RPBE//rev-vdW-DF2 run on cyclo[C(CHC)CCHCHCH]_ad + O_ad → cyclo[C(CHC)CCCHCH]_ad + OH_ad on the (0001) surface of Ru finished: activation barrier from the separately adsorbed reactants = 1.68 eV
r2SCAN+rVV10//rev-vdW-DF2 run on the reaction CHC(C)O* + O* → CC(C)O* + OH* on Mo(111) (remark: the same calculation in rev-vdW-DF2 missed its lab check) finished: activation barrier from the separately adsorbed reactants = 2.03 eV